Compound & Space group & Functional & G [GPa] & Young modulus [GPa] & ν & Density [g/cm3] & Bulk modulus B [GPa] & Universal anisotropy \\
\hline
Mg$_{5}$Rh$_{4}$In & P4/mmm & DFT-r2SCAN & 52.3 & 132 & 0.26 & 6.68 & 91.0 & 0.63 \\